compound; symmetry; theory; remark; result
Ti2Si3C5; Imm2, #44; DFT (PBEsol); doubtful; harmonic average of the effective mass of holes over crystal directions 0.811 m0
ZrMn2CdO6; R3, #146; OFR2; doubtful; harmonic average of the effective mass of holes over crystal directions 1.088 m0
Cd2Zn3Te5; I-4m2; DFT (r2SCAN); -; harmonic average of the effective mass of holes over crystal directions 0.227 m0
PbCa2Se3; P-3m1, #164; DFT (r2SCAN); -; harmonic average of the effective mass of holes over crystal directions 0.366 m0
ThCs2Rb2O4; C2/m, #12; r²SCAN+D4; doubtful; harmonic average of the effective mass of holes over crystal directions 2.245 m0
AuCs2Br; P4/mmm, #123; DFT-LDA; -; harmonic average of the effective mass of holes over crystal directions 0.417 m0
KN3; P4/mmm, #123; DFT-LDA; -; "harmonic average of the effective mass of holes over crystal directions 1.724 m0; single-crystal elastic constant C11 50.49 GPa; single-crystal elastic constant C12 11.75 GPa; single-crystal elastic constant C13 20.22 GPa; single-crystal elastic constant C33 117.9 GPa"
Cu2InAlTeSe3; P1; DFT (PBEsol); doubtful: the gap is so narrow that the bands may be inverted; harmonic average of the effective mass of holes over crystal directions 0.143 m0
RbKS; P42/mmc, #131; MN15-L; -; harmonic average of the effective mass of holes over crystal directions 2.824 m0
Ga2Cu2SeTe3; C2, #5; PBEsol+D3(BJ); doubtful: the gap is so narrow that the bands may be inverted; harmonic average of the effective mass of holes over crystal directions 0.085 m0
Sn2GeSi; R3m; TASK; -; harmonic average of the effective mass of holes over crystal directions 0.063 m0
AlAg2F5; Immm, #71; DFT-LDA; doubtful; harmonic average of the effective mass of holes over crystal directions 4.446 m0
ZrNiF6; R-3, #148; HISS; doubtful; harmonic average of the effective mass of holes over crystal directions 7.235 m0
V2GaInO8; C2/m, #12; DFT-LDA; doubtful; harmonic average of the effective mass of holes over crystal directions 1.422 m0
NaLiIn2Te4; I-4; DFT (r2SCAN); -; harmonic average of the effective mass of holes over crystal directions 0.463 m0
Sr3AsBi; Pmmn, #59; DFT (PBEsol); -; "harmonic average of the effective mass of holes over crystal directions 0.704 m0; Hill-averaged shear modulus GH 20.22 GPa; Young's modulus (Voigt–Reuss–Hill average) 50.54 GPa; Poisson's ratio νH in the Hill approximation 0.249; polycrystalline longitudinal elastic wave velocity vl 3.426 km/s"
Ag2La2Ba2SeS5; Cm, #8; DFT-LDA; -; harmonic average of the effective mass of holes over crystal directions 0.543 m0
W3Te2S4; P1; rVV10; -; "harmonic average of the effective mass of holes over crystal directions 0.949 m0; Hill-averaged shear modulus GH 25.89 GPa; Young's modulus (Voigt–Reuss–Hill average) 66.09 GPa; maximum phonon frequency at Γ (simulation cell) 381.7 cm-1; energy relative to the composition-weighted average of WS2 and WTe2 in their R3m forms 10.35 meV per atom; Poisson's ratio νH in the Hill approximation 0.276"
LiNa3H4Se4; P1, #1; PBEsol+D3; -; harmonic average of the effective mass of holes over crystal directions 1.046 m0
In2LaNaCl6; R3, #146; DFT (r2SCAN); -; harmonic average of the effective mass of holes over crystal directions 3.401 m0
KAsF4; C2, #5; DFT-LDA; doubtful; harmonic average of the effective mass of holes over crystal directions 6.386 m0
Al4Ga3Sb7; I-4m2, #119; DFT (PBEsol); -; "harmonic average of the effective mass of holes over crystal directions 0.110 m0; Hill-averaged shear modulus GH 29.99 GPa; Young's modulus (Voigt–Reuss–Hill average) 75.67 GPa; single-crystal elastic constant C11 98.40 GPa; single-crystal elastic constant C12 21.42 GPa"
AgMgI3; R-3, #148; r²SCAN+D3(BJ); -; harmonic average of the effective mass of holes over crystal directions 0.745 m0
TaBa2RbO5; Immm, #71; mBEEF; doubtful; harmonic average of the effective mass of holes over crystal directions 4.095 m0